Relaxed structures from a DFT study of Sb on Al's site at the intrinsic stacking fault on (111) in AlN (F-43m)

They can include metastable forms, forms that only their symmetry keeps from distorting, and reference structures, such as a clean host or a free molecule. Many lattices were held, and may come from another functional. Learned potentials proposed many of the starting structures, and made any amorphous part.

A periodic cell with the fault and a point defect at one site (131 Al, 132 N and 1 Sb atoms), relaxed in r2SCAN:
264
Lattice="9.2651 -5.3492 0 0 10.6984 0 0 0 27.6933" pbc="T T T"
Al 4.642 -2.672 0.024
Al 7.732 -2.673 0.027
Al 0.008 0.003 0.026
Al 3.098 0.003 0.026
Al 6.187 0.002 0.024
Al 1.553 2.678 0.027
Al 4.64 2.677 0.025
Al 7.728 2.677 0.023
Al 0.009 5.354 0.024
Al 3.096 5.354 0.024
Al 6.184 5.351 0.023
Al 1.552 8.03 0.027
N 4.637 -2.674 1.916
N 7.726 -2.674 1.918
N 0.004 0.001 1.918
N 3.093 0.001 1.918
N 6.182 0.001 1.916
N 1.549 2.676 1.918
N 4.637 2.676 1.917
N 7.724 2.676 1.915
N 0.004 5.351 1.916
N 3.093 5.352 1.916
N 6.18 5.35 1.915
N 1.548 8.027 1.918
Al 6.181 -3.566 2.541
Al 1.548 -0.89 2.543
Al 4.637 -0.891 2.541
Al 7.725 -0.891 2.541
Al 0.004 1.784 2.542
Al 3.092 1.784 2.542
Al 6.18 1.784 2.541
Al 1.548 4.459 2.541
Al 4.636 4.459 2.541
Al 7.724 4.458 2.541
Al 0.003 7.134 2.54
Al 3.092 7.134 2.541
N 6.177 -3.567 4.432
N 1.544 -0.892 4.434
N 4.633 -0.892 4.433
N 7.722 -0.892 4.432
N 0 1.782 4.434
N 3.088 1.782 4.434
N 6.177 1.782 4.433
N 1.545 4.457 4.433
N 4.632 4.457 4.433
N 7.72 4.457 4.433
N 0 7.132 4.432
N 3.089 7.133 4.432
Al 3.088 -1.783 5.057
Al 6.177 -1.784 5.056
Al 1.544 0.891 5.058
Al 4.632 0.891 5.057
Al 7.721 0.891 5.056
Al 0 3.565 5.057
Al 3.088 3.565 5.057
Al 6.176 3.565 5.057
Al 1.544 6.24 5.056
Al 4.632 6.24 5.056
Al 7.72 6.24 5.057
Al -0.001 8.914 5.057
N 6.172 -1.785 6.947
N 9.261 -1.787 6.948
N 1.539 0.889 6.949
N 4.627 0.89 6.949
N 7.717 0.888 6.946
N 3.084 3.563 6.948
N 6.171 3.563 6.949
N 9.259 3.563 6.948
N 1.54 6.238 6.947
N 4.628 6.239 6.946
N 7.715 6.237 6.948
N 3.083 8.914 6.948
Al 7.715 -2.678 7.571
Al 3.083 -0.002 7.573
Al 6.172 -0.001 7.569
Al 9.261 -0.004 7.569
Al 1.54 2.671 7.573
Al 4.627 2.672 7.575
Al 7.715 2.67 7.571
Al 3.085 5.346 7.569
Al 6.17 5.346 7.571
Al 9.259 5.346 7.571
Al 1.539 8.021 7.57
Al 4.627 8.022 7.569
N 7.711 -2.679 9.462
N 3.08 -0.004 9.465
N 6.169 -0.001 9.458
N 9.258 -0.008 9.46
N 1.537 2.669 9.465
N 4.623 2.669 9.468
N 7.711 2.667 9.462
N 3.083 5.343 9.458
N 6.165 5.345 9.462
N 9.256 5.344 9.463
N 1.535 8.018 9.462
N 4.622 8.022 9.46
Al 9.255 -3.571 10.085
Al 4.628 -0.893 10.084
Al 7.71 -0.894 10.082
Al 3.079 1.778 10.094
Al 6.167 1.777 10.093
Al 9.256 1.774 10.084
Al 1.541 4.454 10.084
Al 4.622 4.452 10.093
Al 7.708 4.45 10.08
Al 3.08 7.124 10.082
Al 6.164 7.129 10.084
Al 1.535 9.801 10.086
N 9.25 -3.569 11.981
N 4.631 -0.892 11.974
N 7.704 -0.892 11.97
N 3.073 1.774 11.991
N 6.16 1.775 11.987
N 9.252 1.769 11.974
N 4.617 4.447 11.987
N 7.702 4.447 11.968
N 1.543 4.456 11.973
N 3.079 7.117 11.97
N 6.158 7.128 11.974
N 1.534 9.796 11.981
Al 6.169 -1.79 12.609
Al 9.254 -1.77 12.579
Al 1.527 0.882 12.604
Al 4.618 0.883 12.618
Al 7.706 0.886 12.612
Al 3.074 3.557 12.617
Al 6.161 3.557 12.61
Al 9.243 3.551 12.587
Al 1.534 6.237 12.609
Al 4.621 6.231 12.612
Al 7.697 6.229 12.587
Al 3.095 8.899 12.579
N 9.254 -1.745 14.443
N 3.117 8.885 14.443
N 6.174 -1.794 14.497
N 1.506 0.869 14.498
N 4.603 0.882 14.511
N 7.698 0.892 14.496
N 3.066 3.544 14.511
N 9.237 3.546 14.46
N 6.157 3.554 14.492
N 1.534 6.243 14.497
N 4.622 6.22 14.496
N 7.69 6.225 14.459
Al 9.211 -3.527 15.016
Al 1.552 9.739 15.016
Al 4.627 -0.909 15.111
Al 7.709 -0.889 15.115
Al 3.045 1.757 15.116
Al 6.154 1.777 15.119
Al 9.247 1.779 15.119
Al 4.617 4.44 15.119
Al 7.706 4.448 15.093
Al 1.527 4.46 15.111
Al 3.086 7.119 15.116
Al 6.165 7.118 15.119
N 9.069 -3.355 16.845
N 1.63 9.53 16.845
N 4.637 -0.91 17.001
N 7.679 -0.842 17.003
N 3.01 1.737 17.04
N 6.132 1.783 17.008
N 9.239 1.771 17.008
N 4.612 4.417 17.008
N 7.705 4.447 16.976
N 1.531 4.468 17.001
N 3.111 7.069 17.004
N 6.155 7.113 17.008
Al 6.182 -1.795 17.622
Al 9.224 -1.69 17.619
Al 4.619 0.858 17.645
Al 7.69 0.914 17.63
Al 3.054 3.57 17.645
Al 6.168 3.56 17.623
Al 9.257 3.563 17.627
Al 1.537 6.249 17.622
Al 4.638 6.201 17.63
Al 7.716 6.233 17.627
Al 3.15 8.831 17.619
Sb 1.267 0.73 17.753
N 7.725 -4.438 19.537
N 3.111 -1.771 19.523
N 6.196 -1.778 19.521
N 4.664 0.891 19.532
N 7.733 0.902 19.526
N 0.024 3.576 19.523
N 3.106 3.591 19.533
N 6.193 3.573 19.521
N 4.649 6.244 19.526
N 1.56 6.252 19.521
N 0.021 8.906 19.537
N 1.668 0.961 19.838
Al 4.66 -2.675 20.156
Al 7.738 -2.666 20.16
Al 0.015 0.006 20.164
Al 3.176 -0.01 20.245
Al 6.206 0.001 20.157
Al 4.647 2.681 20.154
Al 7.736 2.681 20.16
Al 1.581 2.752 20.245
Al 0.015 5.369 20.156
Al 3.105 5.371 20.157
Al 6.192 5.356 20.16
Al 1.562 8.03 20.159
N 4.642 2.678 22.048
N 4.658 -2.672 22.05
N 7.742 -2.667 22.053
N 0.009 0.003 22.071
N 3.135 -0.015 22.12
N 6.199 0.001 22.053
N 1.556 2.719 22.12
N 7.73 2.682 22.053
N 0.017 5.366 22.05
N 3.103 5.364 22.053
N 6.19 5.35 22.053
N 1.564 8.035 22.053
Al 6.199 -3.565 22.678
Al 1.561 -0.885 22.693
Al 4.672 -0.9 22.709
Al 7.744 -0.885 22.681
Al 0.016 1.79 22.693
Al 3.102 1.788 22.695
Al 6.189 1.787 22.678
Al 1.558 4.492 22.709
Al 4.644 4.463 22.678
Al 7.733 4.462 22.687
Al 0.014 7.148 22.678
Al 3.108 7.146 22.681
N 6.193 -3.564 24.572
N 1.556 -0.887 24.585
N 4.658 -0.893 24.593
N 7.738 -0.887 24.573
N 0.012 1.787 24.585
N 3.103 1.789 24.587
N 6.187 1.786 24.571
N 1.557 4.477 24.593
N 4.642 4.462 24.571
N 7.729 4.46 24.578
N 0.012 7.142 24.572
N 3.103 7.142 24.574
Al 7.733 -4.456 25.203
Al 3.103 -1.776 25.204
Al 6.199 -1.784 25.207
Al 1.556 0.896 25.207
Al 4.646 0.894 25.205
Al 7.733 0.897 25.197
Al 0.015 3.572 25.204
Al 3.099 3.573 25.205
Al 6.185 3.569 25.198
Al 4.645 6.246 25.197
Al 1.556 6.257 25.207
Al 0.01 8.922 25.203
N 7.729 -4.456 27.094
N 3.098 -1.779 27.096
N 6.19 -1.782 27.096
N 1.553 0.895 27.098
N 4.643 0.894 27.096
N 7.73 0.895 27.089
N 0.01 3.57 27.096
N 3.097 3.571 27.096
N 6.183 3.568 27.091
N 1.553 6.25 27.096
N 4.641 6.244 27.089
N 0.007 8.919 27.094

A periodic cell with the fault and a point defect at one site (131 Al, 132 N and 1 Sb atoms), relaxed in r2SCAN:
264
Lattice="9.2651 -5.3492 0 0 10.6984 0 0 0 27.6933" pbc="T T T"
Al 7.725 -2.687 0.029
Al 3.089 -0.012 0.029
Al 6.178 -0.012 0.026
Al 1.545 2.664 0.028
Al 4.63 2.662 0.029
Al 7.72 2.663 0.026
Al 0.001 5.34 0.025
Al 3.089 5.34 0.025
Al 6.177 5.337 0.026
Al 1.545 8.013 0.028
Al 4.635 8.012 0.026
Al 0.001 10.686 0.029
N 7.723 -2.681 1.92
N 3.089 -0.006 1.921
N 6.178 -0.006 1.918
N 1.545 2.669 1.92
N 4.632 2.668 1.92
N 7.721 2.668 1.918
N 0.001 5.344 1.917
N 3.089 5.344 1.917
N 6.177 5.343 1.918
N 1.545 8.018 1.919
N 4.634 8.017 1.918
N 0.001 10.692 1.921
Al 4.634 -0.897 2.543
Al 7.722 -0.897 2.543
Al 0.001 1.777 2.545
Al 3.088 1.777 2.545
Al 6.176 1.777 2.543
Al 1.545 4.453 2.543
Al 4.633 4.452 2.543
Al 7.721 4.452 2.543
Al 0 7.127 2.543
Al 3.089 7.127 2.543
Al 6.178 7.126 2.543
Al 1.545 9.801 2.545
N 6.178 -3.567 4.434
N 1.545 -0.892 4.436
N 4.633 -0.893 4.435
N 7.722 -0.893 4.434
N 0.001 1.782 4.436
N 3.088 1.782 4.436
N 6.176 1.782 4.434
N 1.545 4.457 4.434
N 4.633 4.457 4.434
N 7.721 4.456 4.435
N 0 7.131 4.435
N 3.089 7.131 4.435
Al 7.722 -4.458 5.059
Al 3.089 -1.784 5.059
Al 6.178 -1.784 5.058
Al 1.545 0.891 5.06
Al 4.632 0.891 5.059
Al 7.721 0.891 5.057
Al 0.001 3.566 5.059
Al 3.089 3.566 5.059
Al 6.177 3.565 5.058
Al 1.545 6.241 5.059
Al 4.633 6.24 5.057
Al 0.001 8.915 5.059
N 7.723 -4.454 6.95
N 6.177 -1.78 6.949
N 4.631 0.895 6.95
N 7.72 0.895 6.948
N 6.177 3.569 6.949
N 4.634 6.244 6.948
N 3.088 -1.779 6.951
N 1.544 0.896 6.952
N 0.001 3.571 6.95
N 3.088 3.571 6.95
N 1.544 6.246 6.951
N 0.001 8.919 6.951
Al 4.632 -2.671 7.571
Al 7.721 -2.67 7.573
Al 0.001 0.004 7.575
Al 3.088 0.004 7.575
Al 6.176 0.004 7.571
Al 1.544 2.679 7.573
Al 4.633 2.679 7.573
Al 7.722 2.678 7.571
Al -0.001 5.355 7.573
Al 3.09 5.355 7.573
Al 6.178 5.353 7.571
Al 1.544 8.028 7.577
N 4.63 -2.669 9.46
N 7.721 -2.666 9.464
N 0.001 0.008 9.468
N 3.087 0.008 9.468
N 6.173 0.008 9.462
N 9.263 0.011 9.464
N 1.544 2.683 9.466
N 4.633 2.684 9.464
N 7.724 2.681 9.46
N 3.091 5.36 9.464
N 6.18 5.357 9.462
N 1.544 8.033 9.47
Al 6.174 -3.557 10.084
Al 1.544 -0.883 10.097
Al 4.632 -0.888 10.086
Al 7.717 -0.881 10.086
Al -0.001 1.792 10.088
Al 3.089 1.792 10.088
Al 6.18 1.792 10.084
Al 1.544 4.47 10.082
Al 4.637 4.469 10.086
Al 7.722 4.461 10.086
Al 0 7.142 10.095
Al 3.089 7.142 10.095
N 6.169 -3.552 11.972
N 9.261 -3.553 11.983
N 1.544 -0.876 11.993
N 4.632 -0.891 11.976
N 7.715 -0.875 11.976
N 3.093 1.796 11.983
N 6.185 1.797 11.972
N 1.544 4.478 11.97
N 4.639 4.475 11.976
N 7.721 4.458 11.976
N 0.001 7.149 11.989
N 3.087 7.149 11.989
Al 3.088 -1.768 12.62
Al 6.179 -1.774 12.611
Al 9.263 -1.758 12.589
Al 1.544 0.91 12.606
Al 4.65 0.893 12.581
Al 7.724 0.906 12.614
Al 3.091 3.591 12.589
Al 6.175 3.575 12.611
Al 7.704 6.242 12.581
Al 1.544 6.258 12.612
Al 4.63 6.255 12.614
Al 0.001 8.931 12.62
N 4.673 0.88 14.445
N 7.682 6.23 14.445
N 3.082 -1.754 14.513
N 6.185 -1.776 14.499
N 9.263 -1.75 14.462
N 1.545 0.935 14.501
N 7.734 0.91 14.498
N 3.091 3.599 14.462
N 6.169 3.573 14.499
N 1.544 6.263 14.494
N 4.621 6.259 14.498
N 0.007 8.944 14.513
Al 9.203 -3.54 15.018
Al 3.151 1.809 15.018
Al 6.168 -3.558 15.117
Al 4.645 -0.879 15.113
Al 7.727 -0.875 15.122
Al 1.545 -0.842 15.117
Al 6.186 1.791 15.117
Al 1.545 4.474 15.095
Al 4.627 4.474 15.122
Al 7.709 4.47 15.113
Al 0.007 7.153 15.122
Al 3.082 7.154 15.122
N 8.985 -3.504 16.847
N 3.371 1.846 16.846
N 4.65 -0.887 17.003
N 7.726 -0.864 17.01
N 1.545 -0.802 17.042
N 6.242 1.794 17.005
N 1.545 4.475 16.978
N 4.629 4.485 17.01
N 7.704 4.462 17.003
N 6.112 7.143 17.005
N 0.024 7.169 17.01
N 3.065 7.169 17.01
Al 3.11 -1.756 17.647
Al 6.19 -1.783 17.624
Al 4.735 0.879 17.621
Al 7.758 0.906 17.633
Al 0.003 3.574 17.629
Al 3.086 3.573 17.629
Al 6.165 3.566 17.624
Al 9.244 3.593 17.647
Al 1.545 6.25 17.626
Al 7.619 6.229 17.621
Al 4.597 6.255 17.632
Sb 1.544 1.211 17.756
N 6.18 -1.804 19.523
N 9.249 -1.798 19.54
N 4.632 0.865 19.525
N 7.726 0.874 19.528
N 6.174 3.546 19.523
N 9.251 3.537 19.535
N 3.106 3.551 19.54
N 1.545 6.222 19.523
N 4.629 6.223 19.528
N 7.723 6.214 19.525
N 3.104 8.886 19.535
N 1.544 0.748 19.841
Al 7.72 -2.695 20.162
Al 3.139 -0.072 20.247
Al 6.189 -0.025 20.158
Al 7.709 2.647 20.16
Al 1.545 2.657 20.166
Al 4.635 2.654 20.162
Al 0.001 5.331 20.163
Al 3.089 5.331 20.163
Al 6.166 5.325 20.158
Al 9.215 5.277 20.248
Al 1.545 8.007 20.157
Al 4.645 7.996 20.16
N 7.723 -2.698 22.056
N 3.123 -0.034 22.122
N 6.186 -0.024 22.053
N 1.545 2.664 22.073
N 4.632 2.651 22.056
N 7.713 2.653 22.056
N 0.005 5.336 22.056
N 3.085 5.336 22.056
N 6.169 5.325 22.053
N 9.231 5.315 22.122
N 1.545 8.013 22.051
N 4.641 8.002 22.056
Al 4.658 -0.923 22.711
Al 7.73 -0.913 22.68
Al 0.001 1.764 22.695
Al 3.089 1.764 22.695
Al 6.173 1.758 22.684
Al 1.545 4.443 22.689
Al 4.625 4.436 22.68
Al 7.697 4.426 22.711
Al 0 7.119 22.681
Al 3.09 7.119 22.681
Al 6.182 7.107 22.684
Al 1.545 9.791 22.698
N 4.645 -0.915 24.595
N 7.725 -0.908 24.574
N 0.001 1.769 24.587
N 3.089 1.769 24.587
N 6.174 1.764 24.576
N 1.545 4.447 24.581
N 4.629 4.441 24.574
N 7.709 4.434 24.595
N 0 7.12 24.574
N 3.09 7.12 24.574
N 6.181 7.113 24.576
N 1.545 9.79 24.589
Al 6.187 -1.804 25.209
Al 1.545 0.877 25.209
Al 4.632 0.873 25.207
Al 7.722 0.876 25.199
Al 6.168 3.545 25.209
Al 0.003 3.552 25.205
Al 3.086 3.552 25.205
Al 9.263 3.551 25.207
Al 1.545 6.23 25.201
Al 4.633 6.225 25.199
Al 7.722 6.222 25.207
Al 3.092 8.9 25.207
N 6.182 -1.797 27.099
N 1.545 0.88 27.1
N 4.633 0.879 27.098
N 7.721 0.88 27.092
N 0.002 3.556 27.096
N 3.088 3.556 27.096
N 6.173 3.552 27.098
N 1.545 6.232 27.093
N 4.633 6.229 27.092
N 7.722 6.228 27.098
N 0 8.903 27.098
N 3.09 8.903 27.098

A periodic cell with the fault and a point defect at one site (131 Al, 132 N and 1 Sb atoms), relaxed in r2SCAN:
264
Lattice="9.2651 -5.3492 0 0 10.6984 0 0 0 27.6933" pbc="T T T"
Al 9.258 -5.345 0.025
Al 4.628 -2.671 0.021
Al 7.716 -2.671 0.024
Al 3.083 0.004 0.024
Al 6.172 0.003 0.021
Al 9.259 0.006 0.023
Al 1.537 2.679 0.025
Al 4.624 2.676 0.026
Al 7.713 2.678 0.022
Al 3.082 5.354 0.022
Al 6.169 5.352 0.023
Al 1.538 8.031 0.026
N 9.263 -5.348 1.917
N 4.632 -2.674 1.914
N 7.72 -2.674 1.916
N 3.087 0.001 1.916
N 6.176 0 1.914
N 9.264 0.002 1.915
N 1.543 2.676 1.917
N 4.63 2.675 1.917
N 7.719 2.675 1.915
N 6.174 5.35 1.915
N 3.087 5.351 1.915
N 1.543 8.026 1.917
Al 6.176 -3.566 2.539
Al 1.544 -0.89 2.541
Al 4.632 -0.891 2.539
Al 7.721 -0.891 2.54
Al -0.001 1.784 2.541
Al 3.087 1.783 2.541
Al 6.176 1.783 2.539
Al 1.543 4.459 2.54
Al 4.631 4.458 2.54
Al 7.719 4.458 2.54
Al -0.001 7.134 2.54
Al 3.088 7.133 2.539
N 6.18 -3.568 4.431
N 1.548 -0.893 4.433
N 4.636 -0.894 4.431
N 7.724 -0.894 4.432
N 0.003 1.781 4.432
N 3.091 1.78 4.433
N 6.18 1.781 4.431
N 1.547 4.456 4.432
N 4.635 4.455 4.431
N 7.724 4.456 4.432
N 0.003 7.131 4.431
N 3.092 7.13 4.431
Al 7.725 -4.46 5.056
Al 3.092 -1.786 5.056
Al 6.181 -1.786 5.056
Al 1.548 0.889 5.057
Al 4.636 0.889 5.056
Al 7.724 0.889 5.054
Al 0.004 3.563 5.056
Al 3.092 3.563 5.056
Al 6.18 3.563 5.055
Al 1.548 6.239 5.055
Al 4.636 6.238 5.054
Al 0.004 8.913 5.056
N 7.728 -4.462 6.947
N 3.096 -1.788 6.947
N 6.184 -1.789 6.948
N 1.551 0.886 6.949
N 4.64 0.886 6.947
N 7.728 0.887 6.945
N 0.007 3.56 6.947
N 3.095 3.56 6.947
N 6.183 3.562 6.946
N 1.551 6.236 6.946
N 4.639 6.235 6.945
N 0.008 8.911 6.947
Al 7.729 -2.68 7.574
Al 0.007 -0.005 7.572
Al 3.096 -0.006 7.57
Al 6.186 -0.005 7.57
Al 1.551 2.669 7.572
Al 4.64 2.669 7.569
Al 7.729 2.67 7.568
Al 0.006 5.344 7.568
Al 3.095 5.343 7.568
Al 6.184 5.345 7.568
Al 1.552 8.018 7.569
Al 4.64 8.017 7.57
N 7.732 -2.682 9.467
N 0.01 -0.006 9.465
N 3.099 -0.008 9.462
N 6.19 -0.007 9.461
N 1.553 2.667 9.465
N 4.644 2.668 9.461
N 7.732 2.67 9.459
N 0.007 5.341 9.457
N 3.097 5.339 9.459
N 6.186 5.345 9.457
N 1.555 8.016 9.461
N 4.644 8.014 9.461
Al 4.647 -0.901 10.08
Al 7.733 -0.899 10.091
Al 0.01 1.776 10.093
Al 3.1 1.776 10.084
Al 6.191 1.778 10.083
Al 1.55 4.452 10.083
Al 4.645 4.453 10.081
Al 7.727 4.454 10.083
Al 0.009 7.122 10.081
Al 3.099 7.121 10.083
Al 6.188 7.124 10.091
Al 1.555 9.798 10.084
N 6.194 -3.576 11.986
N 4.652 -0.904 11.967
N 7.737 -0.903 11.986
N 0.016 1.772 11.99
N 3.104 1.778 11.979
N 6.196 1.777 11.973
N 1.546 4.454 11.972
N 4.65 4.455 11.969
N 7.724 4.455 11.972
N 0.01 7.116 11.969
N 3.102 7.116 11.973
N 1.555 9.794 11.979
Al 6.193 -1.794 12.609
Al 1.562 0.88 12.602
Al 4.657 0.879 12.586
Al 7.734 0.88 12.611
Al 9.26 3.548 12.578
Al 0.015 3.556 12.617
Al 3.1 3.578 12.578
Al 6.185 3.557 12.607
Al 1.555 6.236 12.607
Al 4.648 6.233 12.611
Al 7.736 6.231 12.617
Al 3.111 8.898 12.586
N 9.237 3.535 14.442
N 3.1 3.604 14.442
N 7.751 -4.468 14.51
N 6.197 -1.796 14.491
N 1.583 0.868 14.497
N 4.663 0.876 14.459
N 7.731 0.87 14.495
N 0.022 3.543 14.51
N 6.18 3.554 14.495
N 1.555 6.242 14.495
N 4.655 6.241 14.495
N 3.116 8.895 14.458
Al 3.142 1.822 15.016
Al 1.537 9.739 15.015
Al 6.199 -3.573 15.119
Al 4.647 -0.901 15.091
Al 7.737 -0.91 15.119
Al 0.044 1.756 15.115
Al 6.189 1.768 15.118
Al 7.727 4.439 15.11
Al 1.562 4.46 15.11
Al 4.645 4.46 15.114
Al 0.003 7.118 15.114
Al 3.107 7.127 15.118
N 3.284 1.994 16.844
N 1.459 9.53 16.844
N 6.221 -3.565 17.007
N 4.648 -0.902 16.975
N 7.742 -0.931 17.007
N 0.077 1.737 17.039
N 9.242 1.721 17.002
N 6.198 1.764 17.007
N 7.717 4.44 17
N 1.557 4.469 17
N 4.675 4.507 17.002
N 3.115 7.121 17.007
Al 3.097 -1.785 17.626
Al 6.185 -1.789 17.622
Al 4.638 0.884 17.626
Al 7.715 0.852 17.629
Al 9.204 3.482 17.617
Al 0.035 3.57 17.644
Al 6.171 3.554 17.621
Al 3.129 3.66 17.617
Al 7.734 6.207 17.644
Al 1.551 6.25 17.621
Al 4.663 6.264 17.629
Sb 1.822 0.73 17.753
N 6.161 -1.774 19.52
N 9.248 -1.757 19.532
N 4.629 0.913 19.536
N 7.705 0.896 19.524
N 3.066 3.578 19.521
N 6.158 3.573 19.519
N 9.244 3.58 19.521
N 7.689 6.242 19.531
N 1.529 6.253 19.519
N 4.62 6.252 19.524
N 3.068 8.907 19.536
N 1.421 0.962 19.836
Al 4.618 -2.667 20.159
Al 7.706 -2.667 20.153
Al 3.074 0.008 20.162
Al 6.162 0.009 20.159
Al 9.249 0.023 20.157
Al 4.616 2.686 20.158
Al 7.695 2.677 20.155
Al 1.508 2.753 20.244
Al 9.179 5.341 20.244
Al 3.073 5.371 20.155
Al 6.148 5.351 20.156
Al 1.526 8.032 20.158
N 7.712 -2.669 22.047
N 7.697 2.679 22.049
N 3.072 5.368 22.049
N 4.624 -2.665 22.051
N 3.081 0.005 22.069
N 6.164 0.003 22.051
N 9.251 0.018 22.052
N 1.533 2.721 22.118
N 4.612 2.685 22.051
N 9.22 5.336 22.118
N 6.155 5.352 22.052
N 1.525 8.037 22.051
Al 6.165 -3.56 22.677
Al 9.252 -3.559 22.694
Al 1.529 -0.883 22.692
Al 4.622 -0.885 22.685
Al 7.71 -0.884 22.677
Al 3.073 1.792 22.692
Al 6.155 1.786 22.677
Al 9.246 1.799 22.681
Al 1.531 4.494 22.707
Al 4.609 4.466 22.68
Al 7.683 4.451 22.707
Al 3.075 7.15 22.677
N 6.167 -3.562 24.57
N 9.252 -3.558 24.586
N 1.534 -0.885 24.583
N 4.626 -0.887 24.577
N 7.713 -0.885 24.57
N 3.078 1.789 24.584
N 6.162 1.787 24.57
N 9.252 1.794 24.573
N 1.532 4.479 24.592
N 4.616 4.464 24.573
N 7.697 4.458 24.592
N 3.078 7.143 24.57
Al 3.08 -1.775 25.201
Al 6.17 -1.779 25.197
Al 9.256 -1.774 25.204
Al 1.533 0.898 25.205
Al 4.622 0.895 25.201
Al 7.709 0.898 25.196
Al 3.075 3.574 25.203
Al 6.156 3.567 25.205
Al 9.252 3.575 25.203
Al 4.621 6.248 25.196
Al 7.709 6.245 25.204
Al 1.533 6.258 25.205
N 3.083 -1.779 27.093
N 6.172 -1.78 27.09
N 9.258 -1.777 27.095
N 1.538 0.896 27.096
N 4.627 0.894 27.093
N 7.714 0.896 27.088
N 3.081 3.571 27.094
N 6.166 3.568 27.095
N 9.258 3.571 27.094
N 4.626 6.245 27.088
N 7.713 6.244 27.095
N 1.538 6.25 27.095
